DFT results

With r²SCAN, we obtain for a Zn atom (bonded to 5 O; 3.76 Å from the defect) at an O vacancy (charge 0; the missing O was bonded to 2 In and 1 Zn; nearest metals In at 1.6 Å, In at 1.7 Å, Zn at 2.2 Å, Ga at 3.2 Å and Zn at 3.3 Å) in a-InGaZnO₄ (low density, 5.24 g/cc) (remark: such values missed their lab check; a learned potential made the glass) a C_Q (e²qQ/h) of ⁶⁷Zn of -29.6 MHz and an asymmetry parameter η of the electric field gradient tensor of 0.24.